| crystal | symmetry | system | method | remark | result |
|---|---|---|---|---|---|
| Nb5Pd | Cmmm | -2% biaxial strain in the (010) plane | PET-OMat-S (machine-learned potential) | - | energy difference ΔE with respect to the unstrained lattice 9.813 meV/atom; direction-averaged in-plane stress σip (positive for tension) -4.610 GPa |
| PdSn₂ | Fm3̄m | ε_[001] = +1.5%, uniaxial | PET-OMAD-S (machine-learned potential) | - | energy difference ΔE with respect to the unstrained lattice 0.917 meV/atom; uniaxial stress σ (positive in tension) 0.873 GPa |
| LiInTe2 | P-3m1 | +1.5% uniaxial strain along [11-20], other dimensions held | PBEsol | - | energy difference ΔE with respect to the unstrained lattice 1.221 meV/atom; uniaxial stress σ (positive in tension) 0.975 GPa |
| Ti₂Sn₃S₇Se₃ | P3m1 | +1.5% [112̄0] uniaxial strain, lateral dimensions fixed | r²SCAN+D3(BJ) | - | energy difference ΔE with respect to the unstrained lattice 2.063 meV/atom; uniaxial stress σ (positive in tension) 1.927 GPa |
| GeSi2 | I-4m2 | -3% biaxial strain in the (001) plane | SCAN | - | energy difference ΔE with respect to the unstrained lattice 21.74 meV/atom; direction-averaged in-plane stress σip (positive for tension) -5.748 GPa |
| spinel CdAl2O4 | Fd-3m | +4.5% shear strain between [110] and [001] | r2SCAN | - | energy difference ΔE with respect to the unstrained lattice 7.020 meV/atom; σ_shear 4.777 GPa |
| two-layer pseudowollastonite (calcium metasilicate) | - | (001) in-plane biaxial strain of +1% | r2SCAN | - | energy difference ΔE with respect to the unstrained lattice 0.963 meV/atom; direction-averaged in-plane stress σip (positive for tension) 1.159 GPa |
| Zr₂Co₂Ag | Immm | (001) in-plane biaxial strain of +1.5% | EAM (force field) | doubtful: it relaxed to a cell whose proportions differ from the given one's by over 8% | energy difference ΔE with respect to the unstrained lattice 3.371 meV/atom; direction-averaged in-plane stress σip (positive for tension) 2.076 GPa |
| ScRhTe | F-43m | +2.25% biaxial strain in the (001) plane, other dimensions held | rev-vdW-DF2 | - | energy difference ΔE with respect to the unstrained lattice 15.62 meV/atom; direction-averaged in-plane stress σip (positive for tension) 4.989 GPa |
| CaIn₂SnO₆ | R3 | (101̄0) in-plane biaxial strain of -0.75% | r2SCAN | - | energy difference ΔE with respect to the unstrained lattice 1.079 meV/atom; direction-averaged in-plane stress σip (positive for tension) -1.778 GPa |
| Rb₂PdH₆ | Fm3̄m | ε_[110] = +1.6%, uniaxial | LDA | - | energy difference ΔE with respect to the unstrained lattice 0.186 meV/atom; uniaxial stress σ (positive in tension) 0.330 GPa |
| Cu₂InAlS₄ | I4̄2m | ε_[001] = -1.5%, uniaxial | PET-OMAD-S (machine-learned potential) | - | energy difference ΔE with respect to the unstrained lattice 0.580 meV/atom; uniaxial stress σ (positive in tension) -0.658 GPa |